With DFT (r2SCAN), we obtain for orthorhombic La2PdRh (Amm2, No. 38) a G-modulus of 17.8 GPa, an elastic modulus of 49.6 GPa, a lateral contraction ratio ν of 0.39, a theoretical density of 8.24 g/cc, a K of 75.2 GPa and an elastic anisotropy index Aᵁ of 1.7.